{"formula": "gas-phase reaction MoF6 + HBr → MoBrF5 + HF", "xc": "CCSD(T)//ωB97X-D3(BJ)", "remark": "the same calculation in ωB97M-V missed its lab check on transition metals' reaction enthalpies", "ΔH of reaction at 298 K [kJ/mol]": 23.4}
{"formula": "vapor-phase conversion of IrCl(CO)3 to Ir(CH3N(CH3)NH)(CO)3 by protonolysis with (CH3)2NNH2 (byproduct HCl)", "xc": "ωB97M-V//ωB97X-D3(BJ)", "remark": "this method missed its lab check on transition metals' reaction enthalpies", "ΔH of reaction at 298 K [kJ/mol]": 77.1, "ΔG of reaction at 100 °C and 1 bar [kJ/mol]": 88.8, "ΔG of reaction at 200 °C and 1 bar [kJ/mol]": 92.5, "ΔG of reaction at 300 °C and 1 bar [kJ/mol]": 96.0, "ΔG of reaction at 400 °C and 1 bar [kJ/mol]": 99.5}
{"formula": "homogeneous gas reaction in which TiH2Cl2 and SiH4 swap ligands to yield TiH3Cl and SiH3Cl", "xc": "r2SCAN-D4//ωB97X-D3(BJ)", "remark": "not checked against measurements", "ΔH of reaction at 298 K [kJ/mol]": 130.9}
{"formula": "the gas-phase protolysis GaF3 + CH3SH → Ga(CH3S)F2 + HF", "xc": "PBE0-D3(BJ)//ωB97X-D3(BJ)", "ΔH of reaction at 298 K [kJ/mol]": -23.9}
{"formula": "homogeneous gas reaction in which HfH2Cl2 and SiH4 swap ligands to yield HfH3Cl and SiH3Cl", "xc": "PW6B95-D3(BJ)//ωB97X-D3(BJ)", "remark": "not checked against measurements", "ΔH of reaction at 298 K [kJ/mol]": 134.2}
{"formula": "gas-phase abstraction MoCp2Cl2 + CH3 → MoCp2Cl + CH3Cl", "xc": "ωB97M-V//ωB97X-D3(BJ)", "remark": "this method missed its lab check on transition metals' reaction enthalpies", "ΔH of reaction at 298 K [kJ/mol]": -74.0, "ΔG of reaction at 100 °C and 1 bar [kJ/mol]": -75.6, "ΔG of reaction at 200 °C and 1 bar [kJ/mol]": -75.5, "ΔG of reaction at 300 °C and 1 bar [kJ/mol]": -75.1, "ΔG of reaction at 400 °C and 1 bar [kJ/mol]": -74.6}
{"formula": "homogeneous gas reaction in which Ga(C2H5)(CH3)2 and Zn(C2H5)2 swap ligands to yield Ga(C2H5)2(CH3) and Zn(C2H5)(CH3)", "xc": "CCSD(T)//ωB97X-D3(BJ)", "remark": "not checked against measurements", "ΔH of reaction at 298 K [kJ/mol]": -5.3}
{"formula": "gas-phase reaction WBr5 + PH3 → W(PH2)Br4 + HBr", "xc": "CCSD(T)//ωB97X-D3(BJ)", "remark": "the same calculation in ωB97M-V missed its lab check on transition metals' reaction enthalpies; strong spin-orbit coupling is left out", "ΔH of reaction at 298 K [kJ/mol]": 26.6}
{"formula": "gas-phase reaction ZnCl2 + (CH3)3CNH2 → Zn((CH3)3CNH)Cl + HCl", "xc": "CCSD(T)//ωB97X-D3(BJ)", "ΔH of reaction at 298 K [kJ/mol]": 92.9}
{"formula": "MoI4 + SiH2Cl2 → Mo(SiHCl2)I3 + HI (silylation, gas phase)", "xc": "PBE0-D3(BJ)//ωB97X-D3(BJ)", "remark": "not checked against measurements", "ΔH of reaction at 298 K [kJ/mol]": 86.8}
{"formula": "gas-phase abstraction Cu(P(CH3)3)(acac) + OH → Cu(P(CH2)(CH3)2)(acac) + H2O", "case": "acac: acetylacetonate", "xc": "ωB97M-V//ωB97X-D3(BJ)", "remark": "this method missed its lab check on transition metals' reaction enthalpies", "ΔH of reaction at 298 K [kJ/mol]": -71.9, "ΔG of reaction at 100 °C and 1 bar [kJ/mol]": -72.6, "ΔG of reaction at 200 °C and 1 bar [kJ/mol]": -72.7, "ΔG of reaction at 300 °C and 1 bar [kJ/mol]": -72.7, "ΔG of reaction at 400 °C and 1 bar [kJ/mol]": -72.8}
{"formula": "homogeneous gas reaction in which Nb(CH3)3Cl2 and Zn(C2H5)2 swap ligands to yield Nb(C2H5)(CH3)3Cl and Zn(C2H5)Cl", "xc": "PBE0-D3(BJ)//ωB97X-D3(BJ)", "remark": "not checked against measurements", "ΔH of reaction at 298 K [kJ/mol]": 14.0}
{"formula": "gas-phase reaction Mo(CO)5 + SiF(OH)(OSiH3)2 → MoH(OSiF(OSiH3)2)(CO)5", "case": "second reactant: a molecular model of a silanol beside a fluoride; surface modeled: silica", "xc": "PW6B95-D3(BJ)//ωB97X-D3(BJ)", "remark": "not checked against measurements; the path may end in a higher isomer of the product", "ΔH of reaction at 298 K [kJ/mol]": -10.7}
{"formula": "the gas-phase abstraction Rh(acac)(cod) + CH3 → Rh(CH3C(O)CHC(CH2)O)(cod) + CH4", "case": "acac: acetylacetonate, cod: 1,5-cyclooctadiene", "xc": "r2SCAN-D4//ωB97X-D3(BJ)", "remark": "the same calculation in ωB97M-V missed its lab check on transition metals' reaction enthalpies", "ΔH of reaction at 298 K [kJ/mol]": -49.1}
{"formula": "the gas-phase protolysis SiH2Cl2 + CH3C(O)OH → SiHCl2OC(CH3)(O) + H2", "xc": "PBE0-D3(BJ)//ωB97X-D3(BJ)", "ΔH of reaction at 298 K [kJ/mol]": -75.2}
{"formula": "homogeneous gas reaction in which SnHCl and BH3 swap ligands to yield SnH2 and BH2Cl", "xc": "PBE0-D3(BJ)//ωB97X-D3(BJ)", "remark": "not checked against measurements", "ΔH of reaction at 298 K [kJ/mol]": 34.0}
{"formula": "gas-phase reaction CH2CCHCHCHCCH → CHCCHCHCHCCH + H", "xc": "PBE0-D3(BJ)", "molar reaction enthalpy at 298 K [kJ/mol]": 332.1, "reaction entropy at 298 K and 1 bar [J/(mol K)]": 114}
{"formula": "the gas-phase ligand exchange TiH3Cl + AlH3 → TiH4 + AlH2Cl", "xc": "CCSD(T)//ωB97X-D3(BJ)", "remark": "not checked against measurements", "ΔH of reaction at 298 K [kJ/mol]": 58.5}
{"formula": "gas-phase reaction Ta(CH3O)I4 + CH3OH → Ta(CH3O)2I3 + HI", "xc": "CCSD(T)//ωB97X-D3(BJ)", "remark": "the same calculation in ωB97M-V missed its lab check on transition metals' reaction enthalpies", "ΔH of reaction at 298 K [kJ/mol]": -47.1}
{"formula": "VOCl3 + SiCl3 → VOCl2 + SiCl4 (abstraction, gas phase)", "xc": "PW6B95-D3(BJ)//ωB97X-D3(BJ)", "remark": "the same calculation in ωB97M-V missed its lab check on transition metals' reaction enthalpies", "ΔH of reaction at 298 K [kJ/mol]": -147.0}
{"formula": "homogeneous gas reaction in which NbI5 and Al(CH3)2Cl swap ligands to yield NbClI4 and Al(CH3)2I", "xc": "PBE0-D3(BJ)//ωB97X-D3(BJ)", "remark": "not checked against measurements", "ΔH of reaction at 298 K [kJ/mol]": 4.8}
{"formula": "gas-phase protolysis Hf(N(CH3)2)4 + (CH3)3CNH2 → Hf((CH3)3CNH)(N(CH3)2)3 + HN(CH3)2", "xc": "ωB97M-V//ωB97X-D3(BJ)", "remark": "this method missed its lab check on transition metals' reaction enthalpies", "ΔH of reaction at 298 K [kJ/mol]": -4.3, "ΔG of reaction at 100 °C and 1 bar [kJ/mol]": -1.5, "ΔG of reaction at 200 °C and 1 bar [kJ/mol]": -0.7, "ΔG of reaction at 300 °C and 1 bar [kJ/mol]": 0.2, "ΔG of reaction at 400 °C and 1 bar [kJ/mol]": 1.0}
{"formula": "the gas-phase abstraction ScCp2Cl + SiCl3 → ScCp2 + SiCl4", "xc": "PW6B95-D3(BJ)//ωB97X-D3(BJ)", "remark": "the same calculation in ωB97M-V missed its lab check on transition metals' reaction enthalpies", "ΔH of reaction at 298 K [kJ/mol]": 34.7}
{"formula": "gas-phase abstraction Ru(EtCp)(dmpd) + F → Ru(cyclo[C(CHCH3)CHCHCHCH])(dmpd) + HF", "case": "dmpd: 2,4-dimethylpentadienyl", "xc": "PW6B95-D3(BJ)//ωB97X-D3(BJ)", "remark": "the same calculation in ωB97M-V missed its lab check on transition metals' reaction enthalpies", "ΔH of reaction at 298 K [kJ/mol]": -190.7}
{"formula": "gas-phase protolysis Ir(CH2CHCHCH2)Cp + HI → Ir(CH2CHCHCH2)I + CpH", "xc": "ωB97M-V//ωB97X-D3(BJ)", "remark": "this method missed its lab check on transition metals' reaction enthalpies", "ΔH of reaction at 298 K [kJ/mol]": 91.9, "ΔG of reaction at 100 °C and 1 bar [kJ/mol]": 74.4, "ΔG of reaction at 200 °C and 1 bar [kJ/mol]": 70.3, "ΔG of reaction at 300 °C and 1 bar [kJ/mol]": 66.4, "ΔG of reaction at 400 °C and 1 bar [kJ/mol]": 62.7}
{"formula": "the gas-phase oxygen transfer Pt(CH2CHCH2)2 + N2O → PtO(CH2CHCH2)2 + N2", "xc": "ωB97M-V//ωB97X-D3(BJ)", "remark": "this method missed its lab check on transition metals' reaction enthalpies; a species has a lower, rearranged form", "ΔH of reaction at 298 K [kJ/mol]": 15.2, "ΔG of reaction at 100 °C and 1 bar [kJ/mol]": 7.9, "ΔG of reaction at 200 °C and 1 bar [kJ/mol]": 6.4, "ΔG of reaction at 300 °C and 1 bar [kJ/mol]": 4.9, "ΔG of reaction at 400 °C and 1 bar [kJ/mol]": 3.5}
{"formula": "homogeneous gas reaction in which ReF6 and SiH2I2 swap ligands to yield ReF5I and SiH2FI", "xc": "PBE0-D3(BJ)//ωB97X-D3(BJ)", "remark": "not checked against measurements; strong spin-orbit coupling is left out", "ΔH of reaction at 298 K [kJ/mol]": -40.9}
{"formula": "the gas-phase oxidative addition Ru(PhEt) + H2S → RuH(PhEt)(SH)", "case": "PhEt: ethylbenzene", "xc": "r2SCAN-D4//ωB97X-D3(BJ) (ωB97X-V for some structures)", "remark": "the same calculation in ωB97M-V missed its lab check on transition metals' reaction enthalpies", "ΔH of reaction at 298 K [kJ/mol]": -269.8}
{"formula": "the gas-phase protolysis Al(C2H5)2(OH) + H2O → Al(C2H5)(OH)2 + C2H6", "xc": "PBE0-D3(BJ)//ωB97X-D3(BJ)", "ΔH of reaction at 298 K [kJ/mol]": -143.7}
{"formula": "gas-phase protolysis Pt(CH3)2CpF + HF → Pt(CH3)CpF2 + CH4", "xc": "PBE0-D3(BJ)//ωB97X-D3(BJ)", "remark": "the same calculation in ωB97M-V missed its lab check on transition metals' reaction enthalpies", "ΔH of reaction at 298 K [kJ/mol]": 31.6}
{"formula": "CH3OH oxidative addition at Ir(Me-amd)(CO)2 forming IrH(Me-amd)(CH3O)(CO)2 in the gas phase", "case": "Me-amd: N,N'-dimethylacetamidinate", "xc": "ωB97M-V//ωB97X-D3(BJ)", "remark": "this method missed its lab check on transition metals' reaction enthalpies; a species has a lower, rearranged form", "ΔH of reaction at 298 K [kJ/mol]": 11.6, "ΔG of reaction at 100 °C and 1 bar [kJ/mol]": 79.5, "ΔG of reaction at 200 °C and 1 bar [kJ/mol]": 97.6, "ΔG of reaction at 300 °C and 1 bar [kJ/mol]": 115.4, "ΔG of reaction at 400 °C and 1 bar [kJ/mol]": 133.0}
{"formula": "the gas-phase protolysis ZrF4 + (CH3)3CNH2 → Zr((CH3)3CNH)F3 + HF", "xc": "PW6B95-D3(BJ)//ωB97X-D3(BJ)", "remark": "the same calculation in ωB97M-V missed its lab check on transition metals' reaction enthalpies", "ΔH of reaction at 298 K [kJ/mol]": 93.8}